Simulation summary

According to r2SCAN-D4//ωB97X-D3(BJ), e + HfCl(NH2)2 → NH2 + HfCl(NH2)+ + 2e (dissociative ionization, gas phase) (remark: not checked against measurements) has an E_th (thermochemical, 0 K) of 11.26 eV.

At the GGA-PBEsol level, graphene with an adsorbed Ta_2 cluster (lowest-energy isomer identified, without surface reaction) (remark: the same calculation in r2SCAN+rVV10 missed its lab check) shows an island binding energy per atom with respect to well-separated adatoms (> 0 if bound) of 1.84 eV, an E_(N−1) + E_1 − E_N (adsorbed clusters and isolated adatom) of 3.67 eV, a ΔE per atom relative to bulk metal of 4.90 eV and a cluster binding energy per atom with respect to atoms in vacuum (> 0 if bound) of 4.03 eV.

At the r2SCAN-D4//ωB97X-D3(BJ) level, the gas-phase dissociative electron attachment e⁻ + MoCl3(PMe3)2 → MoCl2(PMe3)2 + Cl⁻ (remark: not checked against measurements; a ground state's spin is unsure) shows an E_th (thermochemical, 0 K) of 0.20 eV.

At the RPBE//r2SCAN+rVV10 level, initially bare rutile TiO2(110), after replacing 1.7 O per nm² by 2 Cl each (1.15 nm² cell) (remark: a rebuilt layer, which a real surface needn't reach; sensitive to the slab's thickness) shows a shift of the vacuum level from the unmodified surface, relative to the potential deep in the slab of 0.76 eV.

According to LAK on r2SCAN geometries, an O atom (bonded to 2 In and 2 Zn; 3.48 Å from the defect) at interstitial H (charge -1; as a hydroxyl; nearest metals Zn at 2.5 Å, In at 2.5 Å, In at 2.7 Å, Zn at 2.7 Å and Zn at 2.8 Å) in amorphous InGaZnO4 (cooled at 270 K/ps) (remark: such values missed their lab check; a learned potential made the glass; the structure isn't a minimum in HSE06; it may ionize in a larger cell; metals trap two of the electrons, and in HSE06 such forms are almost never as stable as charge +1; includes a lasting rearrangement of the glass) has a nuclear quadrupole coupling constant C_Q of ¹⁷O of -2.09 MHz.

According to r2SCAN+rVV10, AlN:Y (25 cat%), layered hexagonal structure with the layers fixed flat (fully relaxed Al36Y12N48 supercell, one special quasi-random structure) has a volume per cation site of 23.08 Å3 and a c/a ratio of 1.293.

At the DD-PBE0 on HSE06 geometries level, the vacancy-Sn pair (V_{O}–Sn_{Hf}) in m-hafnia (charge +1, spin 1/2, on the O site with 3 Hf at a mean 2.08 Å, about C1 symmetry, nucleus: O with 2 Hf at 2.01 to 2.07 Å and 1 Sn at 2.17 Å, 2.17 Å from the atom with the most spin) (remark: this charge is never the stable one) shows a ¹⁷O isotropic hyperfine coupling constant of -57.1 MHz, an anisotropic ¹⁷O hyperfine coupling constant b (A∥ = a + 2b) of -18.1 MHz, a ¹⁷O C_Q of -2.58 MHz and a site spin magnetisation (Voronoi-cell integration) of 0.117 electrons.

According to transition-state theory on r2SCAN+rVV10, HfCl4 adsorbed on a full inhibitor layer of trimethylamine (bound by NMe3 → C3H8N* + ½ H2; 3.2 per nm²) on bare Ru(0001) (1.57 nm² cell) (remark: not checked against measurements; it binds more strongly between the inhibitors; rates may be too high at low temperature; with estimated vibrations) has a log10 of the first-order rate constant for molecular desorption in s⁻¹ at 150 °C of 12.4.

At the PBE0-D3(BJ)/SMD//B3LYP-D4 level, H2SO4-assisted hydrolysis of the Si–N bond in the silicon nitride cluster model Si(NH2)2F-NHSiH3 in aqueous solution (explicit solvation by 3 extra waters, 1 molar etchant in preassociated form, associative channel) (remark: this method missed its lab check) shows a free energy ΔG of the fourth reaction intermediate referenced to infinitely separated reactants (adduct, 25 °C) of -63.3 kJ/mol, a TS5 Gibbs energy minus the sum of the isolated reactant Gibbs energies (2 H transfers, T = 25 °C) of -52.4 kJ/mol, a Gibbs free energy of the fifth intermediate (adduct) relative to the separated reactants at 25 °C of -107.4 kJ/mol, a Gibbs free energy of TS6 (Si-O bond cleavage) relative to the separated reactants at 25 °C of -41.1 kJ/mol, a Gibbs free energy of intermediate 6 (adduct) relative to the separated reactants at 25 °C of -57.5 kJ/mol and a Gibbs energy of the seventh transition state relative to the separated reactants (Si-O forms, 25 °C) of -38.3 kJ/mol.

At the rev-vdW-DF2 level, the reaction Ni(EtCp)* + H* → Ni* + EtCpH* on Ni-terminated δ-Ni2Si(100) (axes b < a < c) (EtCpH: 1-ethylcyclopentadiene) (remark: the saddle is only one stage's, and another may be higher; DFT didn't follow the whole path) shows a Ni–C distance in the transition state, breaking bond of 1.98 Å, a C-H bond length in the transition state (forming bond) of 1.65 Å, a ν_imag of the transition state (magnitude, slab frozen) of 734 cm-1, a net adsorbate charge at the transition state from Bader analysis of -0.32 e and a zero-point energy contribution to the forward activation barrier of 0.02 eV.

According to r2SCAN + Boltzmann transport with a constant relaxation time, TaPt3 (space group Pmmn) (DFT-r2SCAN optimised structure, a_0 < c_0 < b_0) (remark: this method missed its lab check on Hall coefficients for a constant mean free path; so anisotropic that a polycrystal's value can lie far from the mean) has an initial slope dρ_H/dB of the ordinary Hall resistivity for B ∥ a at 295 K (negative if electron-like) of 8.10 ×10⁻¹⁰ m³/C, an ordinary low-field Hall coefficient R_H for B ∥ b at 295 K (negative for electrons) of 3.54 ×10⁻¹⁰ m³/C, a low-field ordinary Hall coeff. (295 K, B ∥ c, n-type negative) of 2.50 ×10⁻¹⁰ m³/C and a directional mean of the ordinary Hall coefficient for ω_cτ ≪ 1 at 295 K (R_H < 0 for electrons) of 4.71 ×10⁻¹⁰ m³/C.

At the PW6B95-D3(BJ)//ωB97X-D3(BJ) level, the gas-phase reaction Si(OCH3)3(CH2CH2CH3) + cyclo[NHSiH2NHSiH2] → Si(OCH3)2(CH2CH2CH3)(cyclo[NSiH2NHSiH2]) + CH3OH (second reactant: a molecular model of a silazane ring of two Si; surface modeled: silicon nitride) (remark: not checked against measurements; a structure keeps a stray imaginary mode) shows a ΔH‡ (298 K, singlet path, vs. separated reactants) of 111.0 kJ/mol.

According to r²SCAN, germanium telluride (space group R3m) (polar rhombohedral structure, in tension along [10-10], other stresses relaxed) (remark: this method missed its lab check; the functionals may not fail in the same way; the crystal gives way abruptly) has an ideal strength in tension (first peak of the true stress vs. strain curve) of 1.09 GPa.

At the PBE0-D3(BJ) on r2SCAN+rVV10 geometries level, the reaction Ge-S + HF → Ge-F + H-S of one molecule with one Ge-S bond in a-GeS2 (one representative site, d(Ge–S) = 2.26 Å, ∠Ge–S–Ge = 82°, attacked Ge bound to 4 S, leaving S to 2 Ge) (remark: a learned potential made the glass) shows a computed supercell bandgap at the Γ point prior to insertion of the molecule of 3.29 eV, a computed Γ-point band gap of the supercell in the pre-reaction complex of 3.19 eV, a computed E_g (Γ point, TS) of 3.09 eV and a computed product-state energy gap of the cell at the Gamma point of 3.33 eV.

At the ωB97X-D3(BJ) level, gaseous BClBr2⁺ (doublet, cation of: dibromochloroborane) shows an ω_1 (harmonic, 6 modes in ascending order) of 168 cm-1, an ω_2 (harmonic, 6 modes in ascending order) of 176 cm-1, an ω_3 (harmonic, 6 modes in ascending order) of 353 cm-1, an ω_4 (harmonic, 6 modes in ascending order) of 373 cm-1, an ω_5 (harmonic, 6 modes in ascending order) of 622 cm-1 and an ω_6 (harmonic, 6 modes in ascending order) of 1127 cm-1.

At the scalar-relativistic Hartree-Fock level, a free pair of neutral aluminum and rhenium atoms (lowest potential curve found, separated-atom asymptote set to zero) (remark: not checked against measurements; lacks spin-orbit coupling, which matters here) shows an interaction energy at a separation of 1.5 Å of 15.42 eV, an interaction energy at a separation of 1.6 Å of 10.43 eV, an interaction energy at a separation of 1.8 Å of 4.689 eV, an interaction energy at a separation of 2 Å of 1.980 eV and an interaction energy at a separation of 2.2 Å of 0.807 eV.

At the transition-state theory on HSE06-D3(BJ)//r2SCAN+rVV10 level, the reaction [C4H9O3P]H* + Hf(NMe2)4 → [C4H9O3P]Hf(NMe2)3* + HNMe2 (Hf(NMe2)4 = tetrakis(dimethylamido)hafnium) at a full inhibitor layer of butylphosphonic acid (bound by BuPO3H2 + OH* → PC4H10O3* + H2O; 0.7 per nm²) on methylated amorphous SiO2 with 2.8 × 10¹⁴ Si-CH3/cm² and 1.4 × 10¹⁴ OH/cm² (SiOCH model) (A = 1.45 nm², P = 10 Pa) (remark: not checked against measurements; from a constrained structure, not a true saddle; one patch of a glass that a learned potential made; the slab may have a lower form; with estimated vibrations) shows a log10 k_fwd (k_fwd in s⁻¹, adsorbed reactant) at 250 °C of 12.1, a log10 of the backward rate constant (s⁻¹) at 250 °C of -2.7 and a base-10 logarithm of the reactive sticking coefficient, 250 °C of -0.2.

According to HSE06 on r2SCAN geometries, a Zn atom (bonded to 4 O; to 5 O without the defect; 2.36 Å from the defect) at an O vacancy (charge +2; the missing O was bonded to 1 In and 3 Zn; nearest metals Zn at 2.0 Å, In at 2.3 Å, Zn at 2.4 Å, Zn at 2.5 Å and In at 3.6 Å) in a-In–Ga–Zn–O with cation ratio In:Ga:Zn = 5:1:6 (remark: such values missed their lab check; a learned potential made the glass) has a ⁶⁷Zn NMR quadrupolar coupling parameter C_Q of 26.7 MHz.

According to r2SCAN ΔSCF on r2SCAN+rVV10 geometries, a Cl atom (bonded to Al) of intact adsorbed AlCl3 on p(2×2) asymmetric-dimer reconstruction of clean Si(100) (surface concentration Γ = 0.85 nm⁻²) (remark: its lab check passed, but had no case like this) has a binding energy E_b of the chlorine 2p3/2 level with respect to the vacuum level of the surface without adsorbates (calibrated to one measured line) of 204.53 eV.

At the optB88-vdW//rev-vdW-DF2 level, SiCl3CH2CHCH2 on the Si-terminated PtSi(011) surface (axes b < a < c) (remark: the same calculation in rev-vdW-DF2 missed its lab check) shows an adsorption energy ΔE_ads (exothermic negative) of -1.84 eV and a reaction energy of formation from gaseous CH4, SiH4, HCl and H2 of -1.53 eV.

At the r2SCAN-D4//ωB97X-D3(BJ) level, the gas-phase dissociative ionization e⁻ + AlCl2(NHtBu) → AlCl2 + NHtBu⁺ (rearranged) + 2 e⁻ (remark: not checked against measurements) shows an E_th (thermochemical, 0 K) of 9.05 eV.

At the RPBE level, one Ru atom adsorbed on two Ni monolayers grown pseudomorphically on Cu(100) (remark: the same calculation in r2SCAN+rVV10 missed its lab check on metal adatoms; the added element's arrangement is assumed) shows an energy change on adsorbing an isolated atom on the surface (negative if bound) of -4.577 eV.

At the r2SCAN ΔSCF on r2SCAN+rVV10 geometries level, a surface Si atom (bonded to 5 Ni and Si, and to N of the adsorbate; 1.6 Å below the adsorbate-free surface's top heavy atom) beside reacted NF3 (split into N (on Ni and Si) and 3 × F (on Si)) on clean NiSi(010) (Pnma setting, b the shortest axis) (surface concentration Γ = 0.89 nm⁻²) (remark: its lab check passed, but had no case like this; the thin slab distorts; the surface is metastable, as it has a lower form; other products may be lower) shows a Si 2p3/2 binding energy (referenced to the Fermi level, calibrated to one measured line) of 99.83 eV, a binding energy offset of the silicon 2p3/2 photoemission peak from the substrate's own peak of 0.26 eV, an initial-state term of ΔE_B(Si 2p3/2) relative to the substrate line of 0.10 eV and a Si 2p3/2 XPS shift due to final-state effects, measured from the substrate's own peak of 0.16 eV.

According to B3LYP-D4/C-PCM with no outer waters, the aqueous [PtCl4(H2O)2] complex (S = 0 state in an octahedral environment) has a harmonic frequency of the highest-energy normal mode of 3740 cm-1.

At the HSE06 + one-dimensional multiphonon theory level, Pb replacing Ga in gallium nitride (M_tot = 0 μ_B at q = +1, M_tot = 1 μ_B at q = 0) (remark: from an extrapolated curve; near or past the s-wave limit, so it only shows fast capture; such values missed their lab check badly, and real capture can be far faster) shows a σ_n(T = 300 K) for direct multiphonon capture of an electron at a defect of charge +1 of 1.4e-12 cm², a σ_n(T = 150 K) for direct multiphonon capture of an electron at a defect of charge +1 of 2.9e-12 cm², a σ_n(T = 450 K) for direct multiphonon capture of an electron at a defect of charge +1 of 8.4e-13 cm², a direct multiphonon electron capture coefficient at 300 K for the defect in charge state +1 of 3.6e-05 cm³/s and a local Arrhenius activation energy of the electron-capture cross-section σ_n at about 300 K, trap charge +1 before capture of -0.03 eV.

According to optB88-vdW//r2SCAN+rVV10, the reaction N-H* + RuO4 → N-RuO3(OH)* on TiN(111) slab with NH groups filling all the positions that would continue the N sublattice (supercell area of 0.93 nm²) (remark: not checked against measurements; a structure isn't fully relaxed; other bonds change too) has a ΔE, separated reactants → adsorbed products, annealed surface of -2.72 eV.

At the HSE06 on r2SCAN geometries level, aluminum nitride (space group P63mc) (wurtzite, (11-22)[-1-123] shear, all other stress components relaxed) (remark: the same calculation in r2SCAN missed its lab check) shows a τ_ideal (est. at r2SCAN γ_peak) of 21.6 GPa.

According to DFT-LDA, wurtzite ZnO with Mg on 50% of the cation sites ((0001) film at +1% biaxial strain, one quasi-random Zn24Mg24O48 cell) (remark: not checked against measurements) has an a lattice parameter of 3.247 Å and a c of 5.028 Å.

At the scalar-relativistic LDA level, a free pair of neutral silver and barium atoms (lowest potential curve found, separated-atom asymptote set to zero) (remark: not checked against measurements) shows an interaction energy at a separation of 0.8 Å of 708.6 eV, an interaction energy at a separation of 0.9 Å of 444.6 eV, an interaction energy at a separation of 1 Å of 277.3 eV, an interaction energy at a separation of 1.1 Å of 174.0 eV, an interaction energy at a separation of 1.2 Å of 110.8 eV and an interaction energy at a separation of 1.3 Å of 71.44 eV.

At the r2SCAN-D4//PBE0-D3(BJ) level, the gas-phase reaction TiCp(OMe)3 + H2 → TiH(OMe)3 + CpH (remark: not checked against measurements) shows a reaction enthalpy change, ΔH_rxn (298 K) of 147.3 kJ/mol.

At the r2SCAN-D4//ωB97X-D3(BJ) level, the gas-phase dissociative electron attachment e⁻ + Si(OH)2(OEt)2 → Si(OH)2(OEt) + OEt⁻ (remark: not checked against measurements) shows an E_th (thermochemical, 0 K) of 3.43 eV.

At the B2GP-PLYP-D3(BJ)//ωB97X-D3(BJ) level, gaseous RuO(OH) (name: hydroxooxoruthenium) (remark: a ground state's spin is unsure) shows a ΔE_el(doublet → quartet) of 0.34 eV.